{"formula": "GeSi5N8", "sg": "I-4", "case": "-2% biaxial strain in the (110) plane", "xc": "LDA", "remark": "doubtful", "hole effective mass mh* harmonically averaged over directions [m_0]": 1.299}
{"formula": "YAlAs2", "sg": "P4/mmm", "case": "on the lattice of ScAlAs2", "xc": "PET-OMat-S (machine-learned potential)", "Voigt–Reuss–Hill shear modulus [GPa]": 42.54, "Young's modulus (Voigt–Reuss–Hill average) [GPa]": 113.4, "elastic stiffness coefficient c11 [GPa]": 191.4, "elastic stiffness coefficient c12 [GPa]": 109.9, "elastic stiffness coefficient c13 [GPa]": 49.07, "elastic stiffness coefficient c33 [GPa]": 222.9}
{"formula": "Al3As3In2P2", "sg": "Imm2", "case": "lattice parameters set to Ga2Al3P2As3 values", "xc": "revTPSS", "effective mass of electrons [m_0]": 0.30}
{"formula": "BiVS4", "sg": "P-6m2", "case": "no spin", "xc": "MS2", "remark": "doubtful: it includes the strain energy of another functional's geometry", "energy relative to the solution obtained from ferromagnetic initial spins [meV per V atom]": 247.3}
{"formula": "Ag5CuSn2", "sg": "Pmm2", "case": "uniaxial [100] strain of -4.5%", "xc": "MACE-MPA-0 (machine-learned potential)", "E_strain [meV per atom]": 7.179, "applied uniaxial stress (σ > 0 for tension) [GPa]": -2.781}
{"formula": "CoNiSi6Ti", "sg": "I4mm", "case": "uniaxial [100] strain of +4.5%", "xc": "LDA", "calculated bandgap energy [eV]": 0.00}
{"formula": "rutile ferrous fluoride", "sg": "P4_2/mnm", "case": "ε_biax = -1% in the (001) plane", "xc": "PBE+D2", "maximum spin magnetic moment on a single atom [μ_B]": 3.313, "lab value": "unstrained FeF2 (P42/mnm): ordered moment 4 μB (for Fe, 23 K)"}
{"formula": "AsIn2P", "sg": "P3m1", "case": "ε_biax = +1% in the (0001) plane", "xc": "GGA-PBEsol", "mean atomic volume [Å^3/atom]": 27.2}
{"formula": "HgBe3S2Se2", "sg": "Pmm2", "case": "-2% biaxial strain in the (010) plane", "xc": "GGA-PBEsol", "remark": "doubtful", "hole effective mass mh* harmonically averaged over directions [m_0]": 0.435}
{"formula": "CdS4Zn3", "sg": "P-43m", "xc": "MACE-MPA-0+D3(BJ) (machine-learned potential)", "compression modulus [GPa]": 73}
{"formula": "Ge2Ni3PtSi2", "sg": "Pm", "xc": "LDA", "mean atomic volume [Å^3/atom]": 13.0}
{"formula": "BeMgO2", "sg": "P3m1", "xc": "SevenNet-0 (machine-learned potential)", "remark": "without LO-TO splitting", "maximum zone-center phonon frequency (no LO-TO splitting) [cm⁻¹]": 827}
{"formula": "Hf2NbO9Pb3", "sg": "P4/mmm", "xc": "r²SCAN", "crystallographic density Dx [g/cm^3]": 9.760, "mean NN distance [Å]": 2.202, "unit cell dimension a [Å]": 4.100, "c lattice constant [Å]": 12.30, "average of the 6 shortest interatomic distances from the Nb site [Å]": 2.032}
{"formula": "hexagonal close-packed zirconium", "xc": "GGA-PBEsol", "remark": "without LO-TO splitting", "maximum zone-center phonon frequency (no LO-TO splitting) [cm⁻¹]": 160}
{"formula": "Nb3O8Ta", "sg": "Pmmm", "xc": "GGA-PBEsol", "mean atomic volume [Å^3/atom]": 11.7}
{"formula": "Se4VW", "case": "nanosheet", "xc": "GGA-PBE", "work function Φ [eV]": 5.34}